Calculated properties

Compound & Space group & Theory & Density [g/cm³] \\
\hline
MnMo$_2$O$_4$ & R-3m & r²SCAN+U & 5.88 \\